Compound; Symmetry; System; Method; Remark; Result
zinc-blende GaP; F-43m; Si on Ga's site next to a vacancy of P, in its lowest form at each charge; r2SCAN meta-GGA; "the pair may not be bound; not checked against measurements"; "defect relaxation volume in charge state +2 at E_F = E_VBM 1.6 Å^3; charge-state +2 relaxation volume, Fermi level pinned to the conduction band edge -4.5 Å^3; dE_f/dε_∥ ((001) biaxial strain, tension positive, charge state +2, E_F = E_VBM) -10 meV/%; rate of change of the formation energy with uniaxial-stress tensile strain along [110], q = +2, Fermi energy at the valence band edge, lowest value over orientations -8 meV/%; formation energy change per unit tensile strain under [110] uniaxial stress, highest value over orientations, q = +2, E_F at the valence band maximum -2 meV/%"
Ga1 In1 O4 Zn1; #10; tungsten-vacancy pair (W_In–V_Zn), with its cations ordered, in its lowest form at each charge; DD-r2SCAN; not checked against measurements; relaxation volume ΔV_rel of the 0 charge state -3.9 Å^3
anatase (TiO2); -; interstitial chlorine (Cl_i), in the lowest form on its migration path; r2SCAN meta-GGA; "a rival form or path lies close; not checked against measurements"; "defect relaxation volume in charge state -1 at E_F = E_VBM 17.0 Å^3; charge-state -1 relaxation volume, Fermi level pinned to the conduction band edge 17.6 Å^3"
N2 O1 Si2; #36; titanium dopant on a silicon site (Ti_Si), in its lowest form at each charge; DD-r2SCAN; not checked against measurements; "relaxation volume ΔV_rel of the 0 charge state 8.4 Å^3; slope of the defect formation energy versus biaxial strain in the (001) plane (tensile positive) for charge state 0 -146 meV/%; formation energy change per unit tensile strain under [100] uniaxial stress, defect charge 0 -75 meV/%"
Al1 Cu1; #12; nickel dopant on an aluminum site (Ni_Al), the 4i Al site whose nearest neighbor is Cu at 2.50 Å, cell with β = 125°; r2SCAN meta-GGA; -; "relaxation volume in a 240-site supercell -4.1 Å^3; minimum interatomic distance between the defect atom and Cu 2.50 Å; off-centre displacement of the Ni defect atom from its site 0.13 Å; Bader charge of the Ni defect atom -0.33 e"
alpha-Al; -; lithium substitutional (Li_Al); r2SCAN meta-GGA; the same calculation in PBEsol missed its lab check; "relaxation volume 0.0 Å^3; slope of the defect formation energy versus biaxial strain in the (111) plane (tensile positive) 0 meV/%; ∂E_form/∂ε for [100] uniaxial loading with free lateral relaxation, tensile strain positive 0 meV/%"
fcc Ir; Fm-3m; Ag on Ir's site next to a vacancy of Ir, in the lowest form on its migration path; DFT (PBEsol); this method missed its lab check; relaxation volume -3.0 Å^3
beta-Si3N4; #176; phosphorus-hydrogen pair (P_Si–H_i), in its lowest form at each charge; DD-r2SCAN; not checked against measurements; "relaxation volume ΔV_rel of the 0 charge state 2.3 Å^3; slope of the defect formation energy versus biaxial strain in the (001) plane (tensile positive) for charge state 0 -199 meV/%; lowest slope of formation energy vs. tensile strain among defect orientations, uniaxial stress along [100], charge 0 -77 meV/%; rate of change of the formation energy with uniaxial-stress tensile strain along [100], q = 0, highest value over orientations -27 meV/%"
W; #229; cobalt–vacancy pair (Co_W–V_W), in the lowest form on its migration path; r2SCAN meta-GGA; the same calculation in PBEsol missed its lab check; relaxation volume -8.8 Å^3
α-quartz SiO2; P3221; C on Si's site, in its lowest form at each charge; HSE06 hybrid DFT; not checked against measurements; "relaxation volume ΔV_rel of the 0 charge state -36.5 Å^3; slope of the defect formation energy versus biaxial strain in the (001) plane (tensile positive) for charge state 0 128 meV/%; lowest slope of formation energy vs. tensile strain among defect orientations, uniaxial stress along [100], charge 0 29 meV/%; rate of change of the formation energy with uniaxial-stress tensile strain along [100], q = 0, highest value over orientations 77 meV/%"
wurtzite AlN; -; boron-nitrogen pair (B_Al–N_i), in its lowest form at each charge; r2SCAN meta-GGA; not checked against measurements; "relaxation volume ΔV_rel of the 0 charge state 0.3 Å^3; slope of the defect formation energy versus biaxial strain in the (001) plane (tensile positive) for charge state 0 -63 meV/%; lowest slope of formation energy vs. tensile strain among defect orientations, uniaxial stress along [100], charge 0 -71 meV/%; rate of change of the formation energy with uniaxial-stress tensile strain along [100], q = 0, highest value over orientations 75 meV/%"
C54 TiSi2; -; phosphorus dopant on a titanium site (P_Ti); RPBE; not checked against measurements; "relaxation volume 4.7 Å^3; slope of the defect formation energy versus biaxial strain in the (001) plane (tensile positive) -56 meV/%; ∂E_form/∂ε for [100] uniaxial loading with free lateral relaxation, tensile strain positive 29 meV/%"